formula  symmetry  case  functional  remark  result
Co  P63/mmc  randomly distributed substitutional Si on Co sites, 3.1 per 100 host sites, ferromagnetic initial configuration, static lattice, directionally averaged  PBEsol + Kubo-Greenwood  not checked against measurements; the extrapolation to zero broadening is over 20% unsure; functionals differ widely on it  spin-up residual resistivity (spin parallel to the initial moments) 15 μΩ·cm; spin-down residual resistivity (spin antiparallel to the initial moments) 70 μΩ·cm
amorphous CoAl  -  melt-quenched, begun with parallel moments, atoms at rest  LDA + Kubo-Greenwood on PBEsol geometries  the same calculation in PBEsol missed its lab check on glasses; a learned potential made the glass  residual resistivity of one spin channel alone (spin parallel to the starting moments) 310 μΩ cm; residual resistivity of one spin channel alone (spin antiparallel to the starting moments) 370 μΩ cm
Al3V  I4/mmm  V randomly substituted for Al, D022 structure, 6.2 per 100 lattice sites, or 8% of the Al sites, begun with parallel moments, atoms at rest, averaged over directions  r2SCAN + Kubo-Greenwood on PBEsol geometries  not checked against measurements; unreliable and perhaps mostly an artifact, as the method gives even the perfect crystal a sizable resistivity; the host has few or slow carriers, so it may be off severalfold; some moments ended antiparallel, which may not be the lowest order; this functional tends to overestimate metals' moments  spin-up residual resistivity (spin parallel to the initial moments) 730 μΩ·cm; spin-down residual resistivity (spin antiparallel to the initial moments) 910 μΩ·cm